First-principles data

Compound; Symmetry; Theory; Remark; Enthalpy of formation [eV atom⁻¹]; lab value
CaY₃Pt₄Zn₂; No. 5; r²SCAN; -; -1.09; -
ordered ScSe₀.₅S₀.₅; No. 160; PET-OMAD-S (machine-learned potential); -; -1.80; -
BaSiO₃ (barium metasilicate); No. 19; DFT-LDA; doubtful: it includes the strain energy of another functional's geometry; -3.33; formation enthalpy = -388.7 kcal/mol (298 K)
Mg₂RhAl₃; No. 194; optB86b-vdW; -; -0.42; -
LiTeF₆; No. 225; DFT-LDA; -; -2.30; -
BaSnF₆ (barium hexafluorostannate); No. 148; SOGGA11; doubtful; -3.00; -
SrZnB₂O₅; No. 5; SevenNet-0+D3(BJ) (machine-learned potential); -; -2.50; -
Be₃ZnS₃Se; No. 160; r²SCAN; -; -1.05; -
NaAuSe₂; No. 12; GGA-PBEsol; -; -0.47; -
InGa3TeSe2S; Cm; SevenNet-0+D3(BJ) (machine-learned potential); -; -0.51; -
Ru₂Cu₃; No. 139; HSE; -; 0.34; -
SrPdNiZn; No. 160; MS2; doubtful: it includes the strain energy of another functional's geometry; -0.24; -
LaCuO2; P63/mmc; GGA-PBEsol; -; -2.33; -
ordered Mg₀.₂₅Hg₀.₂₅Zn₀.₅S; No. 156; HSE; doubtful: it includes the strain energy of another functional's geometry; -0.92; -
Pb4SnSe3Te2; R3m; GGA-PBEsol; -; -0.44; -
Ta₃Mn₃Ir₃AlTl₂; No. 44; TM; doubtful: it includes the strain energy of another functional's geometry; -0.13; -
Lu₃AuO₆; No. 2; WC; doubtful: it includes the strain energy of another functional's geometry; -2.83; -
ordered InSBr₀.₅I₀.₅; No. 25; PET-OMat-S+D3(BJ) (machine-learned potential); -; -0.80; -
LaTaO₄ (lanthanum orthotantalate); No. 36; SOGGA; doubtful: it includes the strain energy of another functional's geometry; -3.25; -
ordered ScGa₀.₅Al₁.₅; No. 166; MACE-MPA-0 (machine-learned potential); -; -0.51; -
Cs2SnCl4Br2; I4/mmm; GGA-PBEsol; -; -1.54; -
ordered SrNiRuSi₀.₅Ge₁.₅; No. 5; PET-OMat-S (machine-learned potential); -; -0.52; -
ScNiCu; Cmcm; BLYP; doubtful: it includes the strain energy of another functional's geometry; -0.43; -
chalcopyrite silver gallium disulfide; No. 122; HSE; -; -0.64; formation enthalpy = -302.8 kJ/mol, or -0.7846 eV/atom (298 K, EMF)